DFT results

crystal & symmetry & theory & elastic tensor component C11 [GPa] & elastic tensor component C12 [GPa] & elastic tensor component C13 [GPa] & elastic tensor component C33 [GPa] & elastic tensor component C44 [GPa] \\
\hline
Y2CSb & P63/mmc & DFT (r2SCAN) & 138 & 63.0 & 58.8 & 176 & 54.4 \\